{"compound": "clean 2×1-reconstructed Si(001) surface with one P atom at the nearest like surface site to which the reaction site is not bonded", "system": "reaction BH3(g) → BH2* + H* (dissociative adsorption) at the two atoms of one dimer (bare Si and bare Si), 2.36 nm² simulation cell", "method": "r2SCAN+rVV10", "B–Si distance for the bond formed in the reaction, in the product [Å]": 1.94, "H–Si distance for the bond formed in the reaction, in the product [Å]": 1.50}
{"compound": "otherwise H-saturated Si(110)", "system": "reaction B2H6(g) → BH3* + BH3(g) (dissociative adsorption) at two bonded surface atoms (bare Si and bare Si), 1.25 nm² simulation cell", "method": "r2SCAN+rVV10", "B–Si distance for the bond formed in the reaction, in the product [Å]": 2.26}